{"compound": "α-cristobalite SiO2(101) with 4.9 Si-H per nm²", "system": "etch step (*O)3SiH + HF(g) + NH3(g) → (*O)3SiF + H2(g) + NH3(g) (HF replacing H, with NH3 as the proton's relay), simulation cell of 1.63 nm²", "method": "RPBE//r²SCAN+rVV10", "remark": "r2SCAN+rVV10 missed its lab check on barriers; a higher saddle may lie on the way; the saddle covers only a later part of the step; the saddle covers only part of the step", "E(TS) − E(adsorbed products) [eV]": 1.71}
{"compound": "amorphous 3:1:2 indium-gallium-zinc oxide", "system": "O atom (bonded to 1 In and 2 Ga; 3.11 Å from the defect) at an O vacancy (charge +2; the missing O was bonded to 1 In, 1 Ga and 2 Zn; nearest metals Zn at 2.3 Å, In at 2.7 Å, Zn at 2.7 Å, Ga at 2.9 Å and Ga at 3.3 Å)", "method": "DFT-r2SCAN", "remark": "such values missed their lab check; a learned potential made the glass", "¹⁷O QCC (C_Q) [MHz]": 5.27, "EFG asymmetry parameter η": 0.65}
{"compound": "gas-phase ion-pair formation e⁻ + TiCl2(OEt) → TiCl(OEt)⁺ + Cl⁻ + e⁻", "method": "CCSD(T)//ωB97X-D3(BJ)", "remark": "not checked against measurements", "thermodynamic energy threshold E_thr at 0 K [eV]": 8.38}
{"compound": "elementary step CH3CC(O)CHC* + * → CH3C* + CCHCO* on Ru(0001)", "method": "rev-vdW-DF2", "remark": "not checked against measurements", "energy change of the surface reaction, each species adsorbed on its own [eV]": -0.80}
{"compound": "the reaction CH3CH2OH* + Cl* → CH3CH2O* + HCl* on Ni(111)", "method": "rev-vdW-DF2", "stretched O-H bond length in the TS geometry (bond breaking) [Å]": 2.02, "H-Cl bond length in the transition state (forming bond) [Å]": 1.32, "magnitude of the imaginary vibrational wavenumber at the saddle point, slab kept rigid [1/cm]": 51, "net Bader charge of the adsorbate at the transition state [e]": -0.54, "ZPE correction to Ea,fwd [eV]": -0.12}
{"compound": "amorphous InGaZnO4", "system": "Zn atom (neighbours O at 1.89, 1.95 and 1.99 Å; nearest metal Zn at 2.89 Å; 2.05 Å from the defect) at an O vacancy holding one H (charge 0; as H on metal; the missing O was bonded to 1 In, 1 Ga and 1 Zn; nearest metals In at 1.9 Å, Zn at 2.0 Å, Ga at 2.3 Å, In at 2.8 Å and In at 3.5 Å)", "method": "HSE06 on r²SCAN geometries", "remark": "not checked against measurements; a learned potential made the glass; it may ionize in a larger cell; the isotropic part lacks core polarization; this form is never the stable one in HSE06", "isotropic value of the ⁶⁷Zn hyperfine A tensor [MHz]": 140, "smallest-magnitude ⁶⁷Zn A-tensor principal component [MHz]": 133, "⁶⁷Zn hyperfine tensor eigenvalue of second-largest magnitude [MHz]": 137, "zinc-67 principal hyperfine parameter A of largest magnitude [MHz]": 152}
{"compound": "platinum (Pt)", "space_group": "Fm-3m", "system": "Ga_Pt at the ISF on the (111) plane", "method": "DFT-r2SCAN", "remark": "not checked against measurements", "segregation energy at the site closest to the fault plane (negative = bound) [eV]": -0.001, "segregation energy at the lowest-energy site near the fault (negative = bound) [eV]": -0.033}
{"compound": "wurtzite AlN co-doped with Ca (4.17% of cation sites) and Hf (4.17% of cation sites)", "system": "zero stress, one Al44Ca2Hf2N48 special quasirandom structure (SQS)", "method": "DFT (LDA)", "static dielectric tensor component ε11 = ε22 at constant strain (3 ∥ c)": 8.52, "low-frequency dielectric constant for E ∥ c, clamped cell": 10.54}
{"compound": "originally bare (0001) face of alpha-Al2O3 with 2.9 oxygen atoms removed per square nanometer and 2 F put in place of each", "system": "reaction O(surface) + 2 HF(g) → 2 F(surface) + H2O(g), surface area of 1.37 nm² per cell", "method": "RPBE//r²SCAN+rVV10", "remark": "not checked against measurements", "mean reaction energy between zero coverage and this coverage [eV]": -2.59, "mean differential reaction energy over the coverage step from 0.7 per nm² to this coverage [eV]": -2.65}
{"compound": "scandium-doped tetragonal ZrO2 (space group P42/nmc) with Sc on 6.25% of its cation sites and compensating vacancies on 1.56% of its O sites", "system": "in-plane lattice fixed to the polar phase's (001) plane at -1% biaxial strain, most stable orientation of this phase, one Zr30Sc2O63 special quasirandom structure", "method": "HSE06 on r²SCAN+rVV10 geometries", "remark": "not checked against measurements", "theoretical band gap (counting any defect levels) [eV]": 5.55}
{"compound": "tetragonal (P42/nmc) Hf0.5Zr0.5O2 with Mg on 3.12% of the cation sites and compensating vacancies on 1.56% of the O sites", "system": "clamped to the polar phase's (001) plane at 0% biaxial strain, in its own lowest orientation, one quasi-random Zr16Hf15MgO63 cell", "method": "DFT-r2SCAN", "remark": "not checked against measurements; the cell is held, and may deform if free", "mean high-frequency relative permittivity": 4.81}
{"compound": "reaction Si(NH2)3(NHSiH3) + H3PO4 → NH3 + Si(NH2)2(NHSiH3)(OP(O)(OH)2) in water", "system": "1 mol dm⁻³ in pure water, undissociated forms, no explicit solvent", "method": "r²SCAN-D4/SMD//B3LYP-D4", "remark": "checked against only a few measurements", "free energy of reaction ΔGr (T = 25 °C) [kJ mol⁻¹]": -83.0}
{"compound": "W(110) (clean surface)", "system": "reaction HfCl4 → HfCl3* + Cl* at a full inhibitor layer of tris(dimethylamino)(methyl)silane (bound by SiMe(NMe2)3 → SiC5H15N2* + C2H6N*; 1.3 per nm²), less one molecule per cell,, supercell area 1.48 nm², p_gas = 10 Pa", "method": "transition-state theory on rev-vdW-DF2//r²SCAN+rVV10", "remark": "not checked against measurements; with estimated vibrations", "log10[k(250 °C)/s⁻¹] for the adsorbed precursor state reacting": 9.4}
{"compound": "monoclinic HfO2 (-111) surface after fluorination (18.3 × 10¹⁴ F atoms/cm²)", "system": "surface Hf atom (bonded to 5 F and 3 O; 1.8 Å below the surface's top heavy atom; one of 3 alike)", "method": "HSE06 ΔSCF on r²SCAN+rVV10 geometries", "remark": "its lab check passed, but had no case like this; the surface is metastable, as it has a lower form; less sure for a transition metal in a compound", "EB(Hf 4f7/2) − EB(substrate Hf 4f7/2) [eV]": 0.81}
{"compound": "Ge (Fd-3m) with Al on 3.12% of the Ge sites (1.4×10²¹ cm⁻³)", "system": "periodic array of neutral dopants, at the undoped r2SCAN lattice, no spin-orbit coupling, conduction band edge taken at L", "method": "LAK on r²SCAN geometries", "remark": "not checked against measurements", "ΔE of the lowest split CBM level (doped minus undoped) [eV]": 0.061, "fraction of conduction-band-edge spectral weight in the lowest of the split levels [%]": 74, "E(2nd-lowest split CBM level, doped) − E_CBM(undoped) [eV]": 0.392, "spectral weight of the second-lowest CBM-derived level [%]": 19}
{"compound": "gas-phase ion-pair formation e⁻ + InH3(NMe3) → InH2(NMe3)⁺ + H⁻ + e⁻", "method": "PBE0-D3(BJ)//ωB97X-D3(BJ)", "remark": "not checked against measurements", "thermodynamic energy threshold E_thr at 0 K [eV]": 7.89}